{"compound": "elementary step CHNH* → HCN* + H* at the Al/Ru-terminated (110) surface of RuAl", "method": "rev-vdW-DF2", "N-H distance in the transition state (breaking bond) [Å]": 1.41, "magnitude of the transition state's imaginary frequency (rigid slab) [cm-1]": 1215, "net Bader charge on the adsorbate in the transition state [e]": -1.05, "zero-point correction to the forward barrier [eV]": -0.19}
{"compound": "CHCNH2(ads) → CHCNH(ads) + H(ads) on Al/Cu-terminated η2-CuAl(001) in the b < c < a axis setting", "method": "rev-vdW-DF2", "N-H distance in the transition state (breaking bond) [Å]": 1.64, "magnitude of the transition state's imaginary frequency (rigid slab) [cm-1]": 1167, "net Bader charge on the adsorbate in the transition state [e]": -2.07, "zero-point correction to the forward barrier [eV]": -0.26}
{"compound": "N2H4* → NH2NH* + H* on Rh(111) precovered with 3.0 PF3/nm²", "system": "periodic surface cell of 1.01 square nanometres", "method": "rev-vdW-DF2", "N-H distance in the transition state (breaking bond) [Å]": 1.59, "magnitude of the transition state's imaginary frequency (rigid slab) [cm-1]": 811, "net Bader charge on the adsorbate in the transition state [e]": 0.06, "zero-point correction to the forward barrier [eV]": -0.24}
{"compound": "the reaction CCNH* → CCN* + H* on Pt(111)", "method": "rev-vdW-DF2", "N-H distance in the transition state (breaking bond) [Å]": 1.29, "magnitude of the transition state's imaginary frequency (rigid slab) [cm-1]": 1003, "net Bader charge on the adsorbate in the transition state [e]": -0.14, "zero-point correction to the forward barrier [eV]": -0.19}
{"compound": "reaction Ta(N(CH3)2)5(NH3)* → Ta(HN(CH3)2)(N(CH3)2)4(NH2)* on N-terminated ε-TaN(10-11)", "method": "rev-vdW-DF2", "remark": "further bonds break past the saddle", "N-H distance in the transition state (breaking bond) [Å]": 1.23, "N-H distance in the transition state (forming bond) [Å]": 1.38, "magnitude of the transition state's imaginary frequency (rigid slab) [cm-1]": 975, "net Bader charge on the adsorbate in the transition state [e]": -0.27, "zero-point correction to the forward barrier [eV]": -0.04}
{"compound": "reaction of adsorbed NH3 with adsorbed O to give adsorbed NH2 and adsorbed OH on Ir(111) pre-covered with 9.7 O atoms per nm²", "system": "periodic surface cell of 1.03 square nanometres", "method": "rev-vdW-DF2", "remark": "the layer rearranges into a higher form than its reference, and a lower one may exist; the search may have missed a lower arrangement of the layer", "N-H distance in the transition state (breaking bond) [Å]": 1.36, "H-O distance in the transition state (forming bond) [Å]": 1.15, "magnitude of the transition state's imaginary frequency (rigid slab) [cm-1]": 773, "net Bader charge on the adsorbate in the transition state [e]": -0.51, "zero-point correction to the forward barrier [eV]": -0.17}